DFT results

Within r2SCAN, KLiZn2Bi2 in P-3m1 (temperature: 300, doping: 20) is found to have a complexity factor (n-type, 10²⁰ carriers/cm³, 300 K) of 4.3, a peak σS² along the most favorable axis relative to σS² along the least favorable axis at equal n-type doping (300 K) of 33.4, a Fermi surface complexity factor at 300 K for a hole concentration of 10²⁰ cm⁻³ of 13.0, a ratio of the maximum p-type power factor along the best axis to the worst-axis power factor at the same carrier concentration and 300 K of 11.3 and a two-signed Seebeck coefficient at 300 K of 0 μV K⁻¹.